With rev-vdW-DF2, we obtain for Hf3S5Se3Sn [No. 156] an average volume per atom of 23.5 A^3/atom.
With MACE-MPA-0+D3(BJ) (machine-learned potential), we obtain for HfKNbO6Sr [No. 216] an average volume per atom of 13.6 A^3/atom.
With PET-OMAD-S (machine-learned potential), we obtain for Pd2Tl3Y [No. 191] an average volume per atom of 22.1 A^3/atom.
With PBEsol, we obtain for Al2LaO6Sc [No. 123] (at 3 GPa) an average volume per atom of 10.0 A^3/atom.